DFT results

Task: estimate the PBEsol result for the band of the Zn-O stretch of OH bonded to Zn (mixed with the Zn-O stretch of O bonded to Si and Zn; motion of the slab's own bonds; one mode per cell) at the reacting site before the step Zn-O-H* + Hf(NMe2)4 → Zn-O-Hf(NMe2)3* + HNMe2 (earlier: ZnMe2 binds at O-H and loses Me as CH4, then H2O replaces the grafted group's Me with OH, releasing CH4) on α-cristobalite SiO2(101) with 4.9 single silanols per nm² (1.6 nm² cell) (remark: such values missed their lab check in r2SCAN+rVV10; less sure, as it couples to atoms that were held).
Answer: harmonic frequency ω 651 cm⁻¹